Simulation summary

DFT-r2SCAN run on Hg2As3Br [C2/c, #15] finished: mean bond length between the Hg site and its 4 nearest neighbours = 2.858 Å
DFT-r2SCAN run on Au2HgSnS3Te [Cm] finished: mean bond length between the Hg site and its 4 nearest neighbours = 2.735 Å
DFT-r2SCAN run on Hg3BiClI2 [Pm] finished: mean bond length between the Hg site and its 4 nearest neighbours = 2.927 Å
DFT-PBEsol run on Hg4Se3Te [Cm, #8] finished: mean bond length between the Hg site and its 4 nearest neighbours = 2.700 Å